DFT results

Compound; Case; Functional; Remark; Thermochemical reaction threshold ΔE(0 K) [eV]
the gas-phase ion-pair formation e⁻ + HfCl4(NCMe) → HfCl3(NCMe)⁺ + Cl⁻ + e⁻; NCMe: acetonitrile; ωB97M-V//ωB97X-D3(BJ); not checked against measurements; 6.98
gas-phase ion-pair formation e⁻ + GeMe3(OtBu) → GeMe2(OtBu)⁺ + CH3⁻ + e⁻; -; ωB97M-V//ωB97X-D3(BJ); not checked against measurements; 9.42
gas-phase dissociative electron attachment e⁻ + Ti(C5Me5)(OMe)2 → Ti(OMe)2⁻ + C5Me5; -; B2GP-PLYP-D3(BJ)//ωB97X-D3(BJ); "not checked against measurements; spin-contaminated"; 3.64
H⁺ fragment ion production via e⁻ + InH(OH2) → In(OH2) + H⁺ + 2e⁻ in the gas phase; -; CCSD(T)//ωB97X-D3(BJ); not checked against measurements; 16.20
O⁻ + RhBr2⁺ ion-pair channel of gas-phase RhOBr2 under electron impact; -; PBE0-D3(BJ)//ωB97X-D3(BJ); "not checked against measurements; a ground state's spin is unsure"; 11.64
gas-phase dissociative ionization e⁻ + Hf(MeCp)2(OMe) → Hf(MeCp)2 + OCH3⁺ (rearranged) + 2 e⁻; -; r²SCAN-D4//ωB97X-D3(BJ); "not checked against measurements; a ground state's spin is unsure"; 12.37
P(SH)(g) + e⁻ → P(g) + SH⁻(g); -; CCSD(T)//ωB97X-D3(BJ); "not checked against measurements; a ground state's spin is unsure"; 0.34
gas-phase dissociative electron attachment e⁻ + Al(Me-amd) → Al⁻ + Me-amd; Me-amd: N,N'-dimethylacetamidinato; ωB97M-V//ωB97X-D3(BJ); not checked against measurements; 4.09
gas-phase DEA reaction CHF2CN + e⁻ → CHFCN⁻ + F; parent molecule: difluoroacetonitrile; ωB97M-V//ωB97X-D3(BJ); not checked against measurements; 2.97
H⁺ fragment ion production via e⁻ + RuHF3 → RuF3 + H⁺ + 2e⁻ in the gas phase; -; ωB97M-V//ωB97X-D3(BJ); "not checked against measurements; a ground state's spin is unsure"; 15.76
the gas-phase dissociative ionization e⁻ + MoO2(Me-amd)2 → MoO(Me-amd)2⁺ + O + 2 e⁻; Me-amd: N,N'-dimethylacetamidinato; r²SCAN-D4//ωB97X-D3(BJ); not checked against measurements; 10.93
Cl⁺ fragment ion production via e⁻ + MnCl(CO)3 → Mn(CO)3 + Cl⁺ + 2e⁻ in the gas phase; -; ωB97M-V//ωB97X-D3(BJ); not checked against measurements; 17.19
the gas-phase dissociative ionization e⁻ + Si(OH)(OEt) → Si(OH) + OEt⁺ (rearranged) + 2 e⁻; -; ωB97M-V//ωB97X-D3(BJ); not checked against measurements; 11.09
gas-phase dissociative electron attachment e⁻ + SiH3(OiPr) → SiH2(OiPr) + H⁻; -; ωB97M-V//ωB97X-D3(BJ); not checked against measurements; 3.17
the gas-phase dissociative ionization e⁻ + MoCp2(OMe) → MoCp2⁺ + OCH3 + 2 e⁻; -; ωB97M-V//ωB97X-D3(BJ); not checked against measurements; 8.50
gas-phase dissociative electron attachment e⁻ + AlMe2(acac) → AlMe2 + acac⁻; acac: acetylacetonato; r²SCAN-D4//ωB97X-D3(BJ); not checked against measurements; 3.08
gas-phase dissociative ionization e⁻ + AlMe2(OSiH3) → AlMe2⁺ + SiH3O + 2 e⁻; -; PBE0-D3(BJ)//ωB97X-D3(BJ); not checked against measurements; 11.83
gas-phase ion-pair production with cation rearrangement (e⁻ + RuH2F → RuH2⁺ + F⁻ + e⁻); -; B2GP-PLYP-D3(BJ)//ωB97X-D3(BJ); "not checked against measurements; a species has a lower, rearranged form"; 8.09
gas-phase DEA reaction CrI2 + e⁻ → CrI⁻ + I; -; CCSD(T)//ωB97X-D3(BJ); "not checked against measurements; a ground state's spin is unsure"; 1.13
SbF2 + H⁻ channel of DEA to gaseous SbHF2; -; CCSD(T)//ωB97X-D3(BJ); not checked against measurements; 2.00
gas-phase dissociative electron attachment e⁻ + InCl(NMe3) → In(NMe3)⁻ + Cl; -; CCSD(T)//ωB97X-D3(BJ); not checked against measurements; 4.52
InH(AsH3) + H⁻ channel of DEA to gaseous InH2(AsH3); -; r²SCAN-D4//ωB97X-D3(BJ); not checked against measurements; 0.98
Cl⁻ + AlH2⁺ ion-pair channel of gas-phase AlH2Cl under electron impact; -; CCSD(T)//ωB97X-D3(BJ); not checked against measurements; 8.71
MoS(g) + e⁻ → Mo⁻(g) + S(g); -; B2GP-PLYP-D3(BJ)//ωB97X-D3(BJ); not checked against measurements; 3.20
F-atom loss on electron ionization of gaseous NbFCl4 (products: NbCl4⁺ + F + 2 e⁻); -; B2GP-PLYP-D3(BJ)//ωB97X-D3(BJ); not checked against measurements; 12.20
reaction Sb(NH2)2(g) + e⁻ → Sb(NH2)(g) + NH2⁻(g); -; ωB97M-V//ωB97X-D3(BJ); "not checked against measurements; a ground state's spin is unsure"; 1.95
gas-phase dissociative ionization e⁻ + TeMe(SH) → Te(SH)⁺ + CH3 + 2 e⁻; -; B2GP-PLYP-D3(BJ)//ωB97X-D3(BJ); "not checked against measurements; a ground state's spin is unsure"; 10.58
InF + Br⁻ channel of DEA to gaseous InFBr; -; r²SCAN-D4//ωB97X-D3(BJ); not checked against measurements; -1.83
gas-phase DEA reaction AsFBr2 + e⁻ → AsBr2⁻ + F; -; CCSD(T)//ωB97X-D3(BJ); "not checked against measurements; a ground state's spin is unsure"; 2.50
the gas-phase dissociative ionization e⁻ + MoCp2(NH2) → MoCp(NH2)⁺ + Cp + 2 e⁻; -; PBE0-D3(BJ)//ωB97X-D3(BJ); not checked against measurements; 9.29
gas-phase dissociative ionization e⁻ + Ir(dmae) → Ir + dmae⁺ (rearranged) + 2 e⁻; dmae: 2-dimethylaminoethoxo; r²SCAN-D4//ωB97X-D3(BJ); not checked against measurements; 8.48
gas-phase Zn(SiH3)⁺ production via e⁻ + Zn(SiH3)2 → Zn(SiH3)⁺ + SiH3 + 2e⁻; -; CCSD(T)//ωB97X-D3(BJ); not checked against measurements; 9.72